First-principles data

HSE06 gives Rb$_2$Cd$_3$(SO$_4$)$_3$(OH)$_2$·2H$_2$O [No. 36] a calculated least direct gap of 5.28 eV and a calculated band gap with spin-orbit coupling of 5.22 eV. r²SCAN gives Ni$_4$Cu$_5$ [No. 139] a calculated band gap of 0.00 eV. r²SCAN gives Zr$_8$Ti [No. 139] an interband ε2 (0.5 eV) of 42, an interband ε2 (0.75 eV) of 35, an interband ε2 (1 eV) of 31, an interband ε2 (1.25 eV) of 31, an interband ε2 (1.5 eV) of 26 and an interband ε2 (2 eV) of 17. r²SCAN predicts that Zr6NiAs2 [P-62m] has a quadrupole coupling size (As) of 3.33 MHz and a highest NQR line (As) of 1.66 MHz. r²SCAN gives Nb5Ru6Al [Immm] a field gradient Vzz (Al) of 0.47 ×10²¹ V/m², a field gradient's asymmetry (Al) of 0.85, a quadrupole coupling size (Al) of 1.67 MHz and a highest NQR line (Al) of 0.453 MHz. r²SCAN predicts that La$_2$Mg$_4$RhPt [No. 38] has an electrons per atom (filled shells, La 5d) of 2.6, a band centre from the Fermi level (filled shells, La 5d) of -1.96 eV, an electrons per atom (filled shells, La 4f) of 0.2, a band centre from the Fermi level (filled shells, La 4f) of -1.57 eV, an electrons per atom (filled shells, Rh 4d) of 8.7 and a band centre from the Fermi level (filled shells, Rh 4d) of -2.20 eV. r²SCAN gives V5FeRu4 [P4/mmm] a colour CIELAB (L*) of 80, a colour CIELAB (a*) of 3, a colour CIELAB (b*) of -4 and a colour CIELAB (C*) of 5. r²SCAN gives NaAmS$_2$ [No. 166] a nearest neighbours (Am–S) of 2.80 Å and a nearest neighbours (Na–S) of 2.95 Å. r²SCAN predicts that LaRh$_2$Zn$_2$B [No. 123] has an elastic constant (C11) of 305 GPa, an elastic constant (C12) of 81.5 GPa, an elastic constant (C13) of 61.6 GPa, an elastic constant (C33) of 208 GPa, an elastic constant (C44) of 62.9 GPa and an elastic constant (C66) of 87.2 GPa. r²SCAN predicts that Ti2NbN3 [Immm] (remark: metallic, and in good metals electrons carry most of the heat) has a bulk over shear modulus of 1.66, a longitudinal sound speed of 9.25 km/s, a transverse sound speed of 5.35 km/s, a mean sound speed of 5.94 km/s, a Debye temperature of 823 K and a minimum lattice thermal conductivity of 2.4 W/(m K). r²SCAN predicts that Ca$_4$Sn$_2$N [No. 141] has a plasma frequency of 1.92 eV, a rms Fermi velocity of 2.69 ×10⁵ m/s, a resistivity times mean free path of 40.1 ×10⁻¹⁶ Ω m², a lowest plasma frequency of 1.78 eV, a highest plasma frequency of 2.16 eV and a resistivity times mean free path along best axis of 32.7 ×10⁻¹⁶ Ω m². r²SCAN gives CsCu$_3$Zn$_2$V$_2$O$_{10}$Cl [No. 5] a mean electron mass of 4.10 m_e.